Calculated properties

When C54 RuAl2 is calculated with r2SCAN+D3(BJ)-ATM+SOC (remark: doubtful: it includes the strain energy of another functional's geometry), the formation energy is -0.8 eV/atom.

We ran SevenNet-0 (machine-learned potential) on intermetallic CoRhAl (P3m1, no. 156) and found that its formation energy is -0.2 eV/atom.

When C15 HfNi2 is calculated with PET-OMat-S (machine-learned potential), the formation energy is -0.5 eV/atom.

When tin monocarbide (P63/mmc, no. 194) is calculated with rev-vdW-DF2, the formation energy is 1.3 eV/atom.

When Fe2PtNi (Cmmm) is calculated with DFT (LDA), the formation energy is -0.1 eV/atom.

We ran DFT-PBE on barium manganese germanide (Ba3Mn4Ge16) (I4/mmm, no. 139) and found that its formation energy is -0.1 eV/atom.

When neodymium manganese rhodium phosphide (Nd2Mn6Rh6P7) (P-1, no. 2) is calculated with DFT-PBE, the formation energy is -0.8 eV/atom.

When niobium tungsten zirconium selenide (Nb2WZrSe8) (Imm2, no. 44) is calculated with LAK (remark: doubtful: it includes the strain energy of another functional's geometry), the formation energy is -0.8 eV/atom.

We ran DFT (LDA) on BiNbSe4 (P-6m2) and found that its formation energy is -0.4 eV/atom.

When Sc6Cr2CN (Fm-3m) is calculated with PET-OMat-S (machine-learned potential), the formation energy is -0.3 eV/atom.

When strontium zirconium ruthenium oxide (Sr2ZrRuO6) (P4/mmm, no. 123) is calculated with DFT-PBEsol, the formation energy is -2.6 eV/atom.

We ran DFT-PBEsol on intermetallic Fe4CoPtNi2 (P4/mmm, no. 123) and found that its formation energy is -0.1 eV/atom.

We ran PET-OMat-S (machine-learned potential) on Pt4S3Se5 (P3m1) (P3m1 order with 25% unlike pairs) (remark: doubtful: it includes the strain energy of another functional's geometry) and found that its formation energy is -0.4 eV/atom.

We ran PET-OMAD-S (machine-learned potential) on yttrium scandium indium nitride (YSc2InN4) (I-4m2, no. 119) and found that its formation energy is -1.4 eV/atom.

We ran DFT-PBEsol on intermetallic LiCdGa2 (P2/m, no. 10) and found that its formation energy is -0.1 eV/atom.

When intermetallic RuRhTi2 (P4/mmm, no. 123) is calculated with DFT-PBEsol, the formation energy is -0.7 eV/atom.